DFT results

- Hf2ZrCo4Ge2Si2 (Immm, no. 71): PBEsol elastic Debye temperature 468.1 K